First-principles data

We ran r²SCAN on CaAuAl (P21/m) and found that its Ca 3d partial density of states at the Fermi level per eV per Ca atom is 0.44, its Au 5d partial density of states at the Fermi level per eV per Au atom is 0.080 and its Al 3p partial density of states at the Fermi level per eV per Al atom is 0.59.

When Ni5Zn2As (I4/mmm) is calculated with r²SCAN, the Ni 3d partial density of states at the Fermi level per eV per Ni atom is 0.71, the Zn 3d partial density of states at the Fermi level per eV per Zn atom is 0.015, the As 4s partial density of states at the Fermi level per eV per As atom is 0.089 and the As 4p partial density of states at the Fermi level per eV per As atom is 0.28.

When Y2AuAs (Cmcm) is calculated with r²SCAN, the Y 4d partial density of states at the Fermi level per eV per Y atom is 0.53, the Au 5d partial density of states at the Fermi level per eV per Au atom is 0.044, the As 4s partial density of states at the Fermi level per eV per As atom is 0.004 and the As 4p partial density of states at the Fermi level per eV per As atom is 0.059.

When LaMn2Ir3 (P6/mmm) is calculated with r²SCAN, the La 5d partial density of states at the Fermi level per eV per La atom is 0.22, the La 4f partial density of states at the Fermi level per eV per La atom is 0.082, the Mn 3d partial density of states at the Fermi level per eV per Mn atom is 0.45 and the Ir 5d partial density of states at the Fermi level per eV per Ir atom is 0.53.